## Sb1 Sn1 (P4/mmm, no. 123)
PW91 results
remark: doubtful
Fermi velocity averaged over the Fermi surface: 11.32 10⁵ m/s

## alpha-Co
LDA results
remark: doubtful
Fermi velocity averaged over the Fermi surface: 3.416 10⁵ m/s

## As1 Ga1 In1 N1 (R3m, no. 160)
r2SCAN results
remark: doubtful
Fermi velocity averaged over the Fermi surface: 3.596 10⁵ m/s

## HfN (P63/mmc)
r2SCAN results
remark: doubtful
Fermi velocity averaged over the Fermi surface: 5.087 10⁵ m/s

## CoPdGeSi (P4mm)
LDA results
Fermi velocity averaged over the Fermi surface: 3.569 10⁵ m/s

## hcp Rh (P63/mmc, no. 194)
RPBE results
remark: doubtful
Fermi velocity averaged over the Fermi surface: 3.879 10⁵ m/s

## AgCuAl2 (R3m)
r2SCAN results
remark: doubtful
Fermi velocity averaged over the Fermi surface: 8.529 10⁵ m/s

## ZrBr (R-3m)
PBE+D3(BJ) results
Fermi velocity averaged over the Fermi surface: 1.935 10⁵ m/s

## As1 Ga2 N1 (R3m, no. 160)
PBE+D3(BJ) results
remark: doubtful
Fermi velocity averaged over the Fermi surface: 4.531 10⁵ m/s

## B2 PdCu (Pm-3m)
WC results
Fermi velocity averaged over the Fermi surface: 3.639 10⁵ m/s

## hcp Re (P63/mmc)
PBE results
remark: doubtful
Fermi velocity averaged over the Fermi surface: 5.069 10⁵ m/s

## Ag1 Mg1 (R-3m, no. 166)
BLYP results
remark: doubtful
Fermi velocity averaged over the Fermi surface: 11.24 10⁵ m/s